1. K2NaZnF6 in I4/m: LDA density of states within about 0.4 eV of the Fermi level 0.614 states/eV per atom
2. Ti2GaN in R3m: PET-OMat-S (machine-learned potential) lowest optical phonon at the zone centre (negative if imaginary) 114.0 cm⁻¹
3. PdTlY in P31m, neutral Y antisite on the Pd site (YPd) (next to 3 Tl and 6 Y), pure-element reservoirs, 27-atom supercell: r2SCAN defect formation energy 3.10 eV
4. F<sub>6</sub>GaInMn in P312, (11-20) facet, 10.9 Å thick: HISS net moment 0.56 μB/atom